formula; case; method; remark; result
pristine Cu(111); ordered monolayer of the phosphonic acid C8H19O3P (R-PO(OH)2 → RPO3H* + ½ H2, R = octyl), surface density 3.64 molecules per nm², 1 in each cell; optB88-vdW on rev-vdW-DF2 geometries; "this kind of calculation missed its lab check; such changes were mostly too negative; noisy by about 0.05 eV"; coating-induced work function change -0.94 eV
Al2O3(0001) (α phase, clean surface); ordered monolayer of the carboxylic acid C5H10O2 (R-COOH → RCOO* + H*, R = butyl, H* on a surface anion), surface density 2.56 molecules per nm², 1 in each cell; rev-vdW-DF2; "this kind of calculation missed its lab check; such changes were mostly too negative"; coating-induced vacuum level shift without band bending -0.99 eV